We ran LAK on r²SCAN geometries on a Zn atom (bonded to 3 O and 1 H; to 4 O without the defect; 1.97 Å from the defect) at an O vacancy holding two H (charge +2; as one H on metal and a hydroxyl; the missing O was bonded to 2 In, 1 Ga and 1 Zn; nearest metals Ga at 1.9 Å, Zn at 2.1 Å, In at 2.3 Å, In at 2.5 Å and Zn at 3.3 Å) in amorphous InGaZnO4 (cooled at 3 K/ps) (remark: such values missed their lab check; a learned potential made the glass) and found that its quadrupole coupling C_Q of ⁶⁷Zn is -38.4 MHz.